We ran r2SCAN+rVV10 on Mo2Sb2O11 (space group R-3m) and found that its elastic constant (C11) is 170 GPa, its elastic constant (C12) is 78.6 GPa, its elastic constant (C13) is 28.8 GPa, its elastic constant (C33) is 38.7 GPa, its elastic constant (C44) is 23.6 GPa and its elastic constant (C14) is -2.7 GPa.

We ran r2SCAN on Hf2Zr2Al3 (space group P6/mmm) and found that its elastic constant (C11) is 243 GPa, its elastic constant (C12) is 43.9 GPa, its elastic constant (C13) is 61.9 GPa, its elastic constant (C33) is 223 GPa and its elastic constant (C44) is 83.1 GPa.

We ran r2SCAN on Mg5Ir6Sn (space group Cmmm, No. 65) and found that its elastic constant (C44) is 113 GPa, its elastic constant (C55) is 113 GPa and its elastic constant (C66) is 67.2 GPa.

When MnNiIr2 (space group I-4m2) is calculated with r2SCAN, the elastic constant (C11) is 343 GPa, the elastic constant (C12) is 223 GPa, the elastic constant (C13) is 183 GPa, the elastic constant (C33) is 419 GPa, the elastic constant (C44) is 152 GPa and the elastic constant (C66) is 186 GPa.

When TaTe3 (space group P21/m, No. 11) is calculated with r2SCAN+rVV10, the elastic constant (C46) is 1.0 GPa.

When NiSi4P4 (space group P1, No. 1) is calculated with r2SCAN, the elastic constant (C24) is 31.1 GPa, the elastic constant (C25) is -10.5 GPa, the elastic constant (C26) is -8.8 GPa, the elastic constant (C34) is -6.8 GPa, the elastic constant (C35) is 21.3 GPa and the elastic constant (C36) is 7.1 GPa.

When MgPdPt2B (space group P4/mmm) is calculated with r2SCAN (remark: elastically unstable), the elastic constant (C11) is 338 GPa, the elastic constant (C12) is 103 GPa, the elastic constant (C13) is 115 GPa, the elastic constant (C33) is 253 GPa, the elastic constant (C44) is 6.1 GPa and the elastic constant (C66) is -12.3 GPa.

We ran r2SCAN+U on FeTaO4 (space group C2/m) and found that its elastic constant (C46) is -0.8 GPa.

We ran r2SCAN on AgInW2O8 (space group C2/c) and found that its elastic constant (C46) is -18.3 GPa.

We ran r2SCAN on LaSiP3 (space group P21/c, No. 14) and found that its elastic constant (C44) is 32.1 GPa, its elastic constant (C55) is 50.9 GPa, its elastic constant (C66) is 40.9 GPa, its elastic constant (C15) is -2.2 GPa, its elastic constant (C25) is 1.0 GPa and its elastic constant (C35) is -3.5 GPa.

We ran r2SCAN on Li2CaHfF8 (space group I-4, No. 82) and found that its elastic constant (C16) is 11.8 GPa.

When SrAuZn2Al (space group Imm2, No. 44) is calculated with r2SCAN, the elastic constant (C44) is 38.5 GPa, the elastic constant (C55) is 33.3 GPa and the elastic constant (C66) is 19.9 GPa.

When La3Fe2B2N3 (space group I4/mmm, No. 139) is calculated with r2SCAN, the elastic constant (C11) is 214 GPa, the elastic constant (C12) is 156 GPa, the elastic constant (C13) is 71.2 GPa, the elastic constant (C33) is 235 GPa, the elastic constant (C44) is 71.0 GPa and the elastic constant (C66) is 117 GPa.

When cubic thorium pyrophosphate is calculated with r2SCAN, the elastic constant (C11) is 176 GPa, the elastic constant (C12) is 82.8 GPa and the elastic constant (C44) is 22.4 GPa.

When BaSrSiO4 (space group P21/m, No. 11) is calculated with r2SCAN, the elastic constant (C11) is 90.5 GPa, the elastic constant (C12) is 32.0 GPa, the elastic constant (C13) is 55.9 GPa, the elastic constant (C22) is 93.6 GPa, the elastic constant (C23) is 49.3 GPa and the elastic constant (C33) is 138 GPa.

We ran r2SCAN+rVV10 on C16H40Br6Mg4O5 (space group I-4) and found that its elastic constant (C11) is 15.6 GPa, its elastic constant (C12) is 6.3 GPa, its elastic constant (C13) is 7.5 GPa, its elastic constant (C33) is 16.0 GPa, its elastic constant (C44) is 5.9 GPa and its elastic constant (C66) is 7.0 GPa.